First-principles data

Calculations on a self-trapped hole polaron in PdSeO3 (space group P21/m, No. 11) with r2SCAN+rVV10 (remark: no self-trapped carrier was found) yield a polaron self-trapping energy of 0.00 eV.